Simulation summary

When interstitial Cu at the Σ13 (510)[001] symmetric tilt grain boundary in diamond-cubic Si (charge +1, one solute atom per 1.51 nm²) is calculated with PBEsol (remark: not checked against measurements; no finite-size charge correction), the ΔE_seg for the lowest-energy segregation site, bulk Si interstitial reference (negative = attractive) is -0.39 eV.